{"compound": "tistarite (titanium sesquioxide)", "method": "r2SCAN meta-GGA", "ρ [g/cm3]": 4.63, "E_hull (compound itself excluded from the hull) [meV/atom]": -21, "cohesive energy per atom [eV atom⁻¹]": 6.74, "D(E_F) [per eV per atom]": 0.22, "measured": "density 4.49 g/cm³ (corundum), cohesive energy 6.641 eV per atom (heats of formation)"}
{"compound": "fluorite-type CoSi2", "space_group": "Fm-3m", "method": "DFT (PBEsol)", "ρ [g/cm3]": 5.10, "E_hull (compound itself excluded from the hull) [meV/atom]": -93, "D(E_F) [per eV per atom]": 0.33, "measured": "density 4.9 g/cm³ (300 K)"}
{"compound": "monoclinic ZnGaGeAs3", "space_group": "Cm", "method": "r2SCAN+rVV10", "ρ [g/cm3]": 5.35, "E_hull (compound itself excluded from the hull) [meV/atom]": 13, "cohesive energy per atom [eV atom⁻¹]": 3.27}
{"compound": "cubic CaGdMg2", "space_group": "Fm-3m", "method": "r2SCAN+rVV10", "ρ [g/cm3]": 3.49, "E_hull (compound itself excluded from the hull) [meV/atom]": 23, "cohesive energy per atom [eV atom⁻¹]": 2.61, "D(E_F) [per eV per atom]": 0.54}
{"compound": "monoclinic YSc2S4", "space_group": "C2/m", "method": "r2SCAN meta-GGA", "ρ [g/cm3]": 3.37, "E_hull (compound itself excluded from the hull) [meV/atom]": 14, "cohesive energy per atom [eV atom⁻¹]": 5.70, "D(E_F) [per eV per atom]": 0.30}
{"compound": "Li60Ta11NbO60", "space_group": "C2/m", "method": "r2SCAN meta-GGA", "ρ [g/cm3]": 4.49, "E_hull (compound itself excluded from the hull) [meV/atom]": 4, "cohesive energy per atom [eV atom⁻¹]": 5.22}
{"compound": "hexagonal LiSrP", "space_group": "P6_3/mmc", "method": "r2SCAN meta-GGA", "ρ [g/cm3]": 3.13, "E_hull (compound itself excluded from the hull) [meV/atom]": -69, "cohesive energy per atom [eV atom⁻¹]": 3.41}
{"compound": "K2HfBr6", "space_group": "Fm-3m", "method": "r2SCAN+rVV10", "ρ [g/cm3]": 4.26, "E_hull (compound itself excluded from the hull) [meV/atom]": 17, "cohesive energy per atom [eV atom⁻¹]": 3.75}
{"compound": "IrCu63", "space_group": "Fm-3m", "system": "no spin", "method": "r2SCAN meta-GGA", "ρ [g/cm3]": 9.46, "cohesive energy per atom [eV atom⁻¹]": 3.94, "D(E_F) [per eV per atom]": 0.266}
{"compound": "rock salt lithium hydride", "method": "r2SCAN meta-GGA", "ρ [g/cm3]": 0.82, "cohesive energy per atom [eV atom⁻¹]": 2.42, "measured": "density 0.78 g/cm³ (cubic, 298 K), cohesive energy 112.5 kcal/mol (298 K)"}
{"compound": "tetragonal AgHg2AlSe4", "space_group": "I-42m", "method": "r2SCAN+rVV10", "ρ [g/cm3]": 6.66, "E_hull (compound itself excluded from the hull) [meV/atom]": 17, "cohesive energy per atom [eV atom⁻¹]": 2.87}
{"compound": "monoclinic TaV5C6", "space_group": "C2/m", "method": "r2SCAN meta-GGA", "ρ [g/cm3]": 7.52, "E_hull (compound itself excluded from the hull) [meV/atom]": 84, "cohesive energy per atom [eV atom⁻¹]": 6.95, "D(E_F) [per eV per atom]": 0.42}
{"compound": "rhombohedral Y2PI2", "space_group": "R-3m", "method": "r2SCAN+rVV10", "ρ [g/cm3]": 5.04, "E_hull (compound itself excluded from the hull) [meV/atom]": -98, "cohesive energy per atom [eV atom⁻¹]": 4.80, "D(E_F) [per eV per atom]": 0.28}
{"compound": "monoclinic La2NiP", "space_group": "P2_1/m", "method": "r2SCAN meta-GGA", "ρ [g/cm3]": 6.44, "E_hull (compound itself excluded from the hull) [meV/atom]": 106, "cohesive energy per atom [eV atom⁻¹]": 4.91, "D(E_F) [per eV per atom]": 0.75}
{"compound": "orthorhombic AgCd2GaSe2S2", "space_group": "Fmm2", "method": "r2SCAN+rVV10", "ρ [g/cm3]": 5.25, "E_hull (compound itself excluded from the hull) [meV/atom]": 18, "cohesive energy per atom [eV atom⁻¹]": 3.21}
{"compound": "Hf2ZrGe2", "space_group": "P4/mbm", "method": "r2SCAN meta-GGA", "ρ [g/cm3]": 10.37, "E_hull (compound itself excluded from the hull) [meV/atom]": 4, "cohesive energy per atom [eV atom⁻¹]": 6.05, "D(E_F) [per eV per atom]": 0.67}
{"compound": "BaPb2Bi2", "space_group": "R-3m", "method": "r2SCAN+rVV10", "ρ [g/cm3]": 8.52, "E_hull (compound itself excluded from the hull) [meV/atom]": -1, "cohesive energy per atom [eV atom⁻¹]": 3.20, "D(E_F) [per eV per atom]": 0.04}
{"compound": "cubic ordered Sn0.5Ge0.5", "space_group": "F-43m", "method": "r2SCAN meta-GGA", "ρ [g/cm3]": 5.52, "cohesive energy per atom [eV atom⁻¹]": 3.54, "D(E_F) [per eV per atom]": 0.00}
{"compound": "hexagonal Lu3Y", "space_group": "P6_3/mmc", "method": "r2SCAN meta-GGA", "ρ [g/cm3]": 8.38, "E_hull (compound itself excluded from the hull) [meV/atom]": 8, "cohesive energy per atom [eV atom⁻¹]": 4.27, "D(E_F) [per eV per atom]": 0.83}
{"compound": "monoclinic Cu16Zn8Sn7CS32", "space_group": "Cm", "method": "r2SCANh", "ρ [g/cm3]": 4.58, "E_hull (compound itself excluded from the hull) [meV/atom]": 48}
{"compound": "tetragonal LiFeP", "space_group": "P4/nmm", "method": "r2SCAN meta-GGA", "ρ [g/cm3]": 3.71, "E_hull (compound itself excluded from the hull) [meV/atom]": -35, "cohesive energy per atom [eV atom⁻¹]": 3.81, "D(E_F) [per eV per atom]": 0.11}
{"compound": "cubic Gd3Te4", "space_group": "I-43d", "method": "r2SCAN meta-GGA", "ρ [g/cm3]": 7.81, "E_hull (compound itself excluded from the hull) [meV/atom]": 86, "cohesive energy per atom [eV atom⁻¹]": 4.58, "D(E_F) [per eV per atom]": 1.03}
{"compound": "Cu8AlSi2", "space_group": "Immm", "method": "r2SCAN meta-GGA", "ρ [g/cm3]": 7.28, "E_hull (compound itself excluded from the hull) [meV/atom]": 41, "cohesive energy per atom [eV atom⁻¹]": 4.09, "D(E_F) [per eV per atom]": 0.24}
{"compound": "Fe3HfO8", "space_group": "Immm", "method": "r2SCAN meta-GGA", "ρ [g/cm3]": 6.19, "E_hull (compound itself excluded from the hull) [meV/atom]": 92, "cohesive energy per atom [eV atom⁻¹]": 5.52}
{"compound": "Nb2C", "space_group": "P-3m1", "method": "rev-vdW-DF2", "ρ [g/cm3]": 7.81, "E_hull (compound itself excluded from the hull) [meV/atom]": 16, "D(E_F) [per eV per atom]": 0.41, "measured": "density 7.85 g/cm³ (Mo2C type, x-ray)"}
{"compound": "rutile NbO2", "space_group": "P42/mnm", "system": "no spin", "method": "r2SCAN meta-GGA", "ρ [g/cm3]": 5.87, "cohesive energy per atom [eV atom⁻¹]": 6.78, "D(E_F) [per eV per atom]": 0.489, "measured": "NbO2 (rutile type, P42/mnm): density 5.9 g/cm³; NbO2 (tetragonal, I41/a): cohesive energy 6.9272 eV per atom (0 K)"}
{"compound": "orthorhombic Sc4CSe3", "space_group": "Cmmm", "method": "r2SCAN meta-GGA", "ρ [g/cm3]": 4.82, "cohesive energy per atom [eV atom⁻¹]": 5.52, "D(E_F) [per eV per atom]": 0.361}
{"compound": "orthorhombic GdNiGe", "space_group": "Pnma", "method": "r2SCAN meta-GGA", "ρ [g/cm3]": 8.87, "E_hull (compound itself excluded from the hull) [meV/atom]": -24, "cohesive energy per atom [eV atom⁻¹]": 4.95, "D(E_F) [per eV per atom]": 0.64}
{"compound": "orthorhombic Cs2Pt3Se4", "space_group": "Fmmm", "method": "r2SCAN meta-GGA", "ρ [g/cm3]": 7.19, "E_hull (compound itself excluded from the hull) [meV/atom]": -18, "cohesive energy per atom [eV atom⁻¹]": 4.01}
{"compound": "orthorhombic Si2(CN2)N2", "space_group": "Aea2", "method": "r2SCAN meta-GGA", "ρ [g/cm3]": 2.23, "E_hull (compound itself excluded from the hull) [meV/atom]": 85, "cohesive energy per atom [eV atom⁻¹]": 5.93}
{"compound": "Ti3MoB4", "space_group": "Amm2", "method": "r2SCAN meta-GGA", "ρ [g/cm3]": 5.65, "E_hull (compound itself excluded from the hull) [meV/atom]": 9, "cohesive energy per atom [eV atom⁻¹]": 6.43, "D(E_F) [per eV per atom]": 0.45}
{"compound": "orthorhombic La3Pd4Sb4", "space_group": "Immm", "method": "r2SCAN meta-GGA", "ρ [g/cm3]": 8.14, "E_hull (compound itself excluded from the hull) [meV/atom]": 39, "cohesive energy per atom [eV atom⁻¹]": 4.58, "D(E_F) [per eV per atom]": 0.37}